Within r2SCAN, Pd6PtZn5 intermetallic [Immm] is found to have a nearest neighbours (Pd–Zn) of 2.57 Å and a nearest neighbours (Pt–Zn) of 2.73 Å.
C4H6S4 [P21/c] was studied in r2SCAN+rVV10, where its nearest neighbours (C–H) equals 1.09 Å, its nearest neighbours (C–C) equals 1.50 Å and its nearest neighbours (C–S) equals 1.65 Å.
Within r2SCAN, the scandium zinc oxide Sc3ZnO [Pm-3m] is found to have a nearest neighbours (Sc–O) of 2.17 Å and a nearest neighbours (Sc–Zn) of 3.07 Å.
Within r2SCAN, Ti9NbAl2 intermetallic [P4/mmm] is found to have a nearest neighbours (Ti–Ti) of 2.85 Å, a nearest neighbours (Ti–Al) of 2.86 Å and a nearest neighbours (Ti–Nb) of 2.87 Å.